Calculated properties

| formula | symmetry | system | theory | mean outward shift of the defect site's first shell of neighbours [Å] | largest shift of a host atom [Å] |
|---|---|---|---|---|---|
| AgReO4 | I41/a | neutral Ag vacancy, 24-atom cell | r²SCAN | 0.100 | 0.273 |
| zinc-blende gallium arsenide | - | neutral Ga antisite on the As site (GaAs), 32 atoms per supercell | PBEsol | -0.012 | 0.013 |
| ZnGa2S2Se2 | Cmm2 | neutral Ga vacancy (VGa), 28 atoms per supercell | LDA | -0.528 | 0.825 |
| Al4P3Sb | Cm | neutral Al vacancy (VAl) (site 4 of 4), 32 atoms per supercell | r²SCAN | 0.009 | 0.170 |